DFT results

NiO14Re2TeZn2 (P-31c) was studied in r2SCAN+rVV10, where its ρ equals 6.06 g/cm3, its E_hull (compound itself excluded from the hull) equals 11 meV/atom and its cohesive energy E_c equals 4.82 eV atom⁻¹.

Hf5Si3 (I4/mcm) was studied in DFT-r2SCAN, where its average volume per atom equals 18.2 Å3/atom.